Simulation summary

The initial uptake of bis(cyclopentadienyl)ruthenium after the inhibitor butylphosphonic acid (100 Pa; a layer with a one-molecule gap in each cell wherever it stays) on pair of bare Ru(0001) and, as its reference, amorphous SiO2 with 4.1 OH/nm² (precursor at 10 Pa) was studied in transition-state theory on r2SCAN+rVV10 (no better than guessing on published processes) (remark: this method missed its lab check on sticking probabilities; first steps on ideal surfaces, not a film's selectivity; one patch of a glass that a learned potential made; the slab has a lower form; this approach missed its lab check on selectivity; uptake on Ru(0001) is rough), where its log10 of the ratio of the uptake rate on Ru(0001) to that on SiO2 at 150 °C equals -0.4 and its log10 of the ratio of the uptake rate on Ru(0001) to that on SiO2 at 250 °C equals -0.2.